Calculated properties

Ni<sub>6</sub>Co<sub>3</sub>Cu<sub>2</sub>Al in #71 was studied in MACE-MPA-0 (machine-learned potential), where its V/N equals 11.3 Å3/atom. Within r2SCAN meta-GGA, Zr<sub>Sc</sub>[0] (5-fold site) in Sc<sub>3</sub>ZrSb<sub>2</sub> in #115 (24-atom cell) is found to have a density of states within about 0.4 eV of the Fermi energy of 0.786 states/eV per atom. Within r2SCAN meta-GGA, a neutral H interstitial in CaFeO3 in Pnma (40-atom cell) (remark: doubtful: the cells may differ in a second way, such as a distortion that only some of them made, so their differences needn't come from the stated change) is found to have a density of states within about 0.4 eV of the Fermi energy of 0.188 states/eV per atom and a degree of spin polarisation around E<sub>F</sub> of -0.66 %. The (010) surface of BeZnS<sub>2</sub> in #31 (14.5 Å film) was studied in HSE06 hybrid DFT, where its mean nearest-neighbor separation equals 2.145 angstrom, its slab thickness between the outermost nuclei equals 12.82 angstrom and its minimum distance between any two atoms equals 2.081 angstrom. Within HSE06 hybrid DFT, K<sub>2</sub>NaYCl<sub>6</sub> in #148 is found to have an E<sub>form</sub> of -2.24 eV/atom. P<sub>S</sub> (site 1 of 4) in Mo<sub>4</sub>S<sub>4</sub>Se<sub>3</sub>Te in #1 (1 in 8) was studied in r2SCAN+D3(BJ)-ATM, where its ΔE<sub>sub</sub> equals 1.53 eV. BaAgBiSe<sub>3</sub> in #11 was studied in WC (remark: doubtful: it includes the strain energy of another functional's geometry), where its E<sub>form</sub> equals -0.97 eV/atom. SrBiO<sub>2</sub>Cl in #11 was studied in HSEsol, where its average electron effective mass equals 0.83 mₑ. Within AM05, Te<sub>i</sub>[0] in Sc<sub>3</sub>Sb<sub>2</sub>Te in #194 (48-atom cell, from the pure elements) (remark: doubtful: it includes the strain energy of another functional's geometry) is found to have an E<sub>form</sub> of 3.00 eV. Within GGA-PBEsol, the (010) surface of Ag<sub>2</sub>SnTe<sub>3</sub> in #43 (20.3 Å film) is found to have a surface energy of 0.30 J m-2. Sr<sub>2</sub>AgGeSi<sub>2</sub> in #69 was studied in HISS, where its density of states within about 0.4 eV of the Fermi energy equals 0.127 states/eV per atom. PdAg2 in Pnma was studied in rev-vdW-DF2, where its density of states within about 0.4 eV of the Fermi energy equals 0.360 states/eV per atom.